First-principles data

orthorhombic Sn3GeO8 [No. 71], phosphorus at the tin position (P_Sn); a hydrogen-like model (on r²SCAN's band mass) (remark: a hydrogen-like estimate); deepest defect level from the nearest band edge (HSE06): 0.02 eV; HSE06 phosphorus donor ionization energy: 0.02 eV
cubic NaBaIrH6 (sodium barium iridium hydride) [No. 216], calcium at the sodium position (Ca_Na); the study of a defect in HSE06 (with r²SCAN's lattice and size correction); deepest defect level from the nearest band edge (HSE06): 0.21 eV; dopant donor ionisation energy from the conduction-band edge calculated with HSE06: 0.21 eV
orthorhombic Bi2Se2S [No. 62], tungsten at the bismuth position (W_Bi); the study of a defect in HSE06 (with r²SCAN+rVV10's lattice and size correction); deepest defect level from the nearest band edge (HSE06): 0.78 eV
cubic Cd2Ta2O7 (cadmium tantalum oxide) [No. 227], fluorine at the oxygen position (F_O); a hydrogen-like model (on r²SCAN's band mass) (remark: a hydrogen-like estimate); deepest defect level from the nearest band edge (HSE06): 0.00 eV; dopant donor ionisation energy from the conduction-band edge calculated with HSE06: 0.00 eV
monoclinic Cd2Ge2As3P [No. 5], bismuth at the cadmium position (Bi_Cd); the study of a defect in HSE06 (with r²SCAN+rVV10's lattice and size correction); deepest defect level from the nearest band edge (HSE06): 0.05 eV
orthorhombic Sc2Te3 (scandium telluride) [No. 70], aluminum interstitial (Al_i); the study of a defect in HSE06 (with r²SCAN+rVV10's lattice and size correction); deepest defect level from the nearest band edge (HSE06): 0.29 eV
tetragonal Rb4SCl2 [No. 141], barium at the rubidium position (Ba_Rb); a hydrogen-like model (on r²SCAN+rVV10's band mass) (remark: a hydrogen-like estimate); deepest defect level from the nearest band edge (HSE06): 0.18 eV; dopant donor ionisation energy from the conduction-band edge calculated with HSE06: 0.18 eV
tetragonal ZnAl2GeN4 [No. 121], silicon at the aluminum position (Si_Al); a hydrogen-like model (on r²SCAN's band mass) (remark: a hydrogen-like estimate); deepest defect level from the nearest band edge (HSE06): 0.05 eV; dopant donor ionisation energy from the conduction-band edge calculated with HSE06: 0.05 eV